At the MACE-MPA-0 (machine-learned potential) level, a Li atom occupying a Zn lattice site (site 5 of 5) in ZnS [No. 8] (substituted fraction x = 1/15) shows a substitution energy of 0.06 eV. According to PBEsol, a Pd atom occupying a Cu lattice site in Cu<sub>2</sub>O [No. 224] (substituted fraction x = 1/16) has a substitution energy of 0.48 eV. According to MACE-MPA-0 (machine-learned potential), a Pb atom occupying an In lattice site in InScGaAlO<sub>6</sub> [No. 146] (substituted fraction x = 1/4) has a substitution energy of 2.31 eV. At the PET-MAD-S 1.6 (machine-learned potential) level, a Bi atom occupying a Te lattice site (site 3 of 5) in Ge<sub>2</sub>InSbTe<sub>5</sub> [No. 156] (substituted fraction x = 1/20) (remark: doubtful: it includes the strain energy of another functional's geometry) shows a substitution energy of 0.92 eV. At the PBE level, a Sn atom occupying an In lattice site in L12 Ag<sub>3</sub>In (substituted fraction x = 1/8) shows a substitution energy of 0.16 eV. At the PBEsol level, a Ga atom occupying an Al lattice site in RuAl [No. 123] (-2.4% (001) epitaxial strain, dopant fraction 1/16) shows a substitution energy of 0.61 eV. According to SevenNet-l3i5 (machine-learned potential), an O atom occupying a N lattice site in ordered Sc<sub>0.5</sub>Ga<sub>0.5</sub>N [No. 166] (substituted fraction x = 1/14) has a substitution energy of -2.54 eV. At the SevenNet-0 (machine-learned potential) level, an Al atom occupying a Sn lattice site in SnSi<sub>2</sub>Ge<sub>3</sub> [No. 156] (substituted fraction x = 1/4) shows a substitution energy of -0.43 eV. At the r2SCAN level, In substituting for Cd (12-fold site) in KCd13 [Fm-3c] (1 in 26) (remark: doubtful: it includes the strain energy of another functional's geometry) shows a substitution energy of 0.28 eV. At the LDA level, an Al atom occupying a Pb lattice site in massicot (PbO) (substituted fraction x = 1/16) (remark: doubtful: it includes the strain energy of another functional's geometry) shows a substitution energy of -2.10 eV. At the WC level, a B atom occupying a N lattice site (site 2 of 2) in HfWN [No. 157] (substituted fraction x = 1/9) (remark: doubtful: it includes the strain energy of another functional's geometry) shows a substitution energy of 2.22 eV. At the PBE+D3(BJ) level, an In atom occupying a Sn lattice site in TiSnS<sub>4</sub> [No. 156] (substituted fraction x = 1/4) (remark: doubtful) shows a substitution energy of 0.75 eV. According to PBEsol, Li substituting for Zn (site 2 of 4) in MgZn4SSe4 [R3m] (1 in 12) has a substitution energy of 0.20 eV. According to PBE, a Sc atom occupying a W lattice site in a sheet of WTe<sub>2</sub> (substituted fraction x = 1/12) (remark: doubtful: it includes the strain energy of another functional's geometry) has a substitution energy of -1.45 eV. According to PBE, Cd substituting for Ga (site 1 of 2) in defect chalcopyrite ZnGa2Te4 [I-4] (1 in 10) (remark: doubtful) has a substitution energy of 0.57 eV. At the PBEsol+D3(BJ) level, an Al atom occupying a Zn lattice site (next to 4 S) in ordered ZnS<sub>0.6</sub>Se<sub>0.4</sub> [No. 119] (substituted fraction x = 1/25) (remark: doubtful: it includes the strain energy of another functional's geometry) shows a substitution energy of 1.02 eV. According to r2SCAN, a N atom occupying a Si lattice site (next to 1 C) in Si<sub>7</sub>C [No. 215] (substituted fraction x = 1/28) (remark: doubtful) has a substitution energy of -1.27 eV. At the SCAN level, a Zn atom occupying an Al lattice site in ordered In<sub>1.5</sub>Al<sub>0.5</sub>O<sub>3</sub> [No. 146] (substituted fraction x = 1/4) (remark: doubtful: it includes the strain energy of another functional's geometry) shows a substitution energy of 6.30 eV. According to PBEsol, a Ti atom occupying a Zr lattice site (6-fold site) in Zr<sub>4</sub>Ni<sub>2</sub>N [No. 227] (substituted fraction x = 1/16) has a substitution energy of -0.06 eV. According to PET-MAD-S 1.6+D3(BJ) (machine-learned potential), Ge substituting for Sb in GaAlAsSb [P3m1] (under -2% of biaxial strain in the (0001) plane (on the ordered crystal's own axes), 1 in 9) has a substitution energy of 0.36 eV. At the LDA level, a B atom occupying a Be lattice site in NaBeAs [No. 194] (substituted fraction x = 1/8) (remark: doubtful) shows a substitution energy of 1.75 eV. According to revPBE, Ca substituting for Na in NaBaPdH3 [P63/mmc] (1 in 6) (remark: doubtful: it includes the strain energy of another functional's geometry) has a substitution energy of -0.01 eV. According to PBE+D3, S substituting for As (next to 2 Ga and 2 In) in InGa3PAs3 [Pm] (1 in 12) (remark: doubtful: it includes the strain energy of another functional's geometry) has a substitution energy of -0.02 eV. At the SevenNet-0 (machine-learned potential) level, a Ge atom occupying a Sb lattice site (next to 1 B) in ordered In<sub>1.5</sub>Al<sub>0.5</sub>BSb<sub>3</sub> [No. 3] (substituted fraction x = 1/12) shows a substitution energy of 0.14 eV. According to PBE, a Ge atom occupying an Al lattice site (next to 1 Cu and 6 Pt) in Pt<sub>3</sub>CuAl<sub>4</sub> [No. 146] (substituted fraction x = 1/16) (remark: doubtful: it includes the strain energy of another functional's geometry) has a substitution energy of 1.84 eV. According to PET-OMat-S (machine-learned potential), an In atom occupying a Si lattice site in ordered Si<sub>0.5</sub>Ge<sub>0.5</sub> [No. 187] (substituted fraction x = 1/18) has a substitution energy of 0.90 eV. At the PET-OMAD-S (machine-learned potential) level, a Ti atom occupying a Hf lattice site (site 2 of 2) in Hf<sub>2</sub>ZrSe<sub>3</sub>Te<sub>3</sub> [No. 156] (substituted fraction x = 1/8) (remark: doubtful: it includes the strain energy of another functional's geometry) shows a substitution energy of 0.53 eV. According to PBEsol, Sb substituting for Sn in SnGe7 [P3m1] (1 in 4) has a substitution energy of 0.41 eV. According to PBEsol, Zn substituting for Ga in Co3GaSnS2 [R-3m] (1 in 4) has a substitution energy of 0.53 eV. According to rSCAN, I substituting for S in a sheet of Al4Te2SeS (1 in 4) (remark: doubtful: it includes the strain energy of another functional's geometry) has a substitution energy of 1.88 eV. According to r2SCAN, In substituting for Cd (site 2 of 2) in Cd2SeSO8 [Pm] (1 in 4) (remark: doubtful: it includes the strain energy of another functional's geometry) has a substitution energy of 0.89 eV. At the PBE level, an Al atom occupying a Ga lattice site in ordered In<sub>0.75</sub>Ga<sub>0.25</sub>N [No. 156] (substituted fraction x = 1/4) shows a substitution energy of -1.59 eV.